TaZn₇ in Fm3̄m, No. 225, substitutional aluminum impurity at the zinc site (Al_Zn) (next to 12 Zn), 1 out of 28 | SG4 | substitutional energy -0.07 eV
C-type Lu₂Si₂O₇, substitutional lithium impurity at the silicon site (Li_Si), 1 out of 6 | MACE-MPA-0 (machine-learned potential) | substitutional energy 9.94 eV